First-principles data

1. amorphous ternary oxide containing indium and gallium in a mole ratio of 1 to 5, O atom (bonded to 1 In and 2 Ga; 3.32 Å from the defect) at interstitial H (charge -1; as a hydroxyl; nearest metals Ga at 2.6 Å, Ga at 2.7 Å, Ga at 2.8 Å, Ga at 2.9 Å and Ga at 3.0 Å): r²SCAN (remark: not checked against measurements; a learned potential made the glass; metals trap two of the electrons, and in HSE06 such forms are almost never as stable as charge +1; includes a lasting rearrangement of the glass; without the cell's charged background, about 0.2 eV higher per unit of positive charge; with the core hole its sign may differ) O 1s binding energy shift in the initial-state approximation, relative to the O mean in the pristine film -0.53 eV, initial-state chemical shift of the O 1s XPS binding energy from the same atom's defect-free value -0.51 eV
2. amorphous ternary oxide containing indium and zinc in a mole ratio of 1 to 2, O atom (bonded to 1 In and 2 Zn; 3.94 Å from the defect) at an O vacancy (charge 0; the missing O was bonded to 2 In and 2 Zn; nearest metals Zn at 1.7 Å, In at 2.1 Å, In at 2.1 Å, Zn at 2.7 Å and Zn at 3.3 Å): r²SCAN (remark: not checked against measurements; a learned potential made the glass; it may ionize in a larger cell; with the core hole its sign may differ) O 1s binding energy shift in the initial-state approximation, relative to the O mean in the pristine film -0.32 eV, initial-state chemical shift of the O 1s XPS binding energy from the same atom's defect-free value -0.01 eV
3. amorphous ternary oxide containing indium and gallium in a mole ratio of 1 to 1, O atom (bonded to 1 In and 2 Ga; 2.83 Å from the defect) at an O vacancy (charge +2; the missing O was bonded to 1 In and 2 Ga; nearest metals In at 2.4 Å, Ga at 2.9 Å, In at 3.3 Å, Ga at 3.4 Å and Ga at 3.5 Å): r²SCAN (remark: not checked against measurements; a learned potential made the glass; includes a lasting rearrangement of the glass; without the cell's charged background, about 0.2 eV higher per unit of positive charge; with the core hole its sign may differ) O 1s binding energy shift in the initial-state approximation, relative to the O mean in the pristine film 0.35 eV, initial-state chemical shift of the O 1s XPS binding energy from the same atom's defect-free value -0.05 eV
4. InGaZnO<sub>4</sub> in the amorphous phase, O atom (bonded to 2 In and 2 Zn; 3.85 Å from the defect) at an O vacancy holding one H (charge -1; as H on metal; the missing O was bonded to 1 In, 1 Ga and 1 Zn; nearest metals Zn at 1.7 Å, In at 1.9 Å, Ga at 2.3 Å, Ga at 2.6 Å and Ga at 3.1 Å): r²SCAN (remark: not checked against measurements; a learned potential made the glass; it may ionize in a larger cell; metals trap two of the electrons, and in HSE06 such forms are almost never as stable as charge +1; without the cell's charged background, about 0.2 eV higher per unit of positive charge; with the core hole its sign may differ) O 1s binding energy shift in the initial-state approximation, relative to the O mean in the pristine film -0.37 eV, initial-state chemical shift of the O 1s XPS binding energy from the same atom's defect-free value 0.01 eV
5. amorphous In-Zn oxide (In:Zn = 1:1), O atom (bonded to 2 In and 2 Zn; 3.64 Å from the defect) at interstitial H (charge -1; as a hydroxyl; nearest metals Zn at 2.3 Å, In at 2.5 Å, Zn at 2.5 Å, Zn at 2.7 Å and In at 3.0 Å): r²SCAN (remark: not checked against measurements; a learned potential made the glass; it may ionize in a larger cell; metals trap two of the electrons, and in HSE06 such forms are almost never as stable as charge +1; includes a lasting rearrangement of the glass; without the cell's charged background, about 0.2 eV higher per unit of positive charge; with the core hole its sign may differ) O 1s binding energy shift in the initial-state approximation, relative to the O mean in the pristine film -0.11 eV, initial-state chemical shift of the O 1s XPS binding energy from the same atom's defect-free value 0.15 eV
6. amorphous In-Ga-Zn-O (In:Ga:Zn = 1:3:6), O atom (bonded to 1 In, 1 Ga and 1 Zn; 2.10 Å from the defect) at interstitial H (charge -1; as a hydroxyl; nearest metals Zn at 2.6 Å, Zn at 2.7 Å, Zn at 2.9 Å, Ga at 3.0 Å and In at 3.2 Å): r²SCAN (remark: not checked against measurements; a learned potential made the glass; it may ionize in a larger cell; metals trap two of the electrons, and in HSE06 such forms are almost never as stable as charge +1; without the cell's charged background, about 0.2 eV higher per unit of positive charge; with the core hole its sign may differ) O 1s binding energy shift in the initial-state approximation, relative to the O mean in the pristine film -0.17 eV, initial-state chemical shift of the O 1s XPS binding energy from the same atom's defect-free value 0.19 eV
7. amorphous ternary oxide containing gallium and zinc in a mole ratio of 2 to 1, O atom (neighbours Ga at 1.86 Å (which has 4 O), Ga at 1.87 Å (4 O), Ga at 1.88 Å (4 O)), pristine, quenched model 8: r²SCAN (remark: not checked against measurements; a learned potential made the glass) O 1s binding energy shift in the initial-state approximation, relative to the O mean in the pristine film 0.62 eV
8. amorphous Ga2O3, O atom (bonded to 3 Ga; 3.24 Å from the defect) at an O vacancy holding two H (charge +2; as one H on metal and a hydroxyl; the missing O was bonded to 3 Ga; nearest metals Ga at 1.7 Å, Ga at 2.1 Å, Ga at 2.9 Å, Ga at 3.3 Å and Ga at 3.4 Å): r²SCAN (remark: not checked against measurements; a learned potential made the glass; without the cell's charged background, about 0.2 eV higher per unit of positive charge; with the core hole its sign may differ) O 1s binding energy shift in the initial-state approximation, relative to the O mean in the pristine film 0.33 eV, initial-state chemical shift of the O 1s XPS binding energy from the same atom's defect-free value 0.07 eV
9. amorphous ternary oxide containing indium and gallium in a mole ratio of 3 to 1, O atom (bonded to 2 In and 1 Ga; 2.96 Å from the defect) at interstitial H (charge -1; as H on metal; nearest metals Ga at 1.7 Å, In at 2.3 Å, Ga at 2.9 Å, Ga at 3.2 Å and In at 3.3 Å): r²SCAN (remark: not checked against measurements; a learned potential made the glass; usually not the lowest form at this charge; without the cell's charged background, about 0.2 eV higher per unit of positive charge; with the core hole its sign may differ) O 1s binding energy shift in the initial-state approximation, relative to the O mean in the pristine film -0.15 eV, initial-state chemical shift of the O 1s XPS binding energy from the same atom's defect-free value -0.05 eV
10. amorphous In-Ga-Zn-O (In:Ga:Zn = 2:3:1), O atom (bonded to 2 In and 1 Ga; 2.71 Å from the defect) at an O vacancy holding two H (charge 0; as two H on metals; the missing O was bonded to 1 In and 2 Ga; nearest metals In at 1.9 Å, Ga at 2.0 Å, Ga at 2.5 Å, Ga at 3.2 Å and Ga at 3.6 Å): r²SCAN (remark: not checked against measurements; a learned potential made the glass; includes a lasting rearrangement of the glass; with the core hole its sign may differ) O 1s binding energy shift in the initial-state approximation, relative to the O mean in the pristine film 0.03 eV, initial-state chemical shift of the O 1s XPS binding energy from the same atom's defect-free value -0.04 eV
11. amorphous ternary oxide containing gallium and zinc in a mole ratio of 1 to 1, O atom (bonded to 3 Ga; 3.18 Å from the defect) at an O vacancy (charge 0; the missing O was bonded to 2 Ga and 1 Zn; nearest metals Ga at 1.5 Å, Ga at 1.7 Å, Zn at 2.5 Å, Ga at 3.5 Å and Ga at 3.8 Å): r²SCAN (remark: not checked against measurements; a learned potential made the glass; with the core hole its sign may differ) O 1s binding energy shift in the initial-state approximation, relative to the O mean in the pristine film 0.11 eV, initial-state chemical shift of the O 1s XPS binding energy from the same atom's defect-free value 0.06 eV
12. amorphous In-Zn oxide (In:Zn = 5:1), O atom (bonded to 3 In and 1 Zn; 3.92 Å from the defect) at an O vacancy (charge +2; the missing O was bonded to 3 In; nearest metals In at 2.3 Å, In at 2.5 Å, In at 3.2 Å, In at 3.6 Å and In at 3.7 Å): r²SCAN (remark: not checked against measurements; a learned potential made the glass; includes a lasting rearrangement of the glass; without the cell's charged background, about 0.2 eV higher per unit of positive charge; with the core hole its sign may differ) O 1s binding energy shift in the initial-state approximation, relative to the O mean in the pristine film -0.44 eV, initial-state chemical shift of the O 1s XPS binding energy from the same atom's defect-free value 0.24 eV